DFT results

Zr2Al2O7 (amorphous), reaction Zr-O + HBr → Zr-Br + H-O of one molecule with one Zr-O bond, 2.03 Å reactive Zr–O bond, one picked for a low TS, attacked Zr: 7 O neighbours, leaving-group O: 1 Al and 2 Zr neighbours at 104° and 129° to the bond, product state by r²SCAN+rVV10 (remark: a learned potential made the glass; other bonds change too; the molecule falls apart with no barrier; the attacked bond doesn't fully break) → r(Zr_attacked–O_leaving) 2.22 Å, Zr···Br separation of the attacked centre and the guest molecule's Br 3.13 Å, distance d(Br–H) between the molecule's Br and the H being transferred 2.54 Å, interatomic distance between the departing O and the migrating H 1.02 Å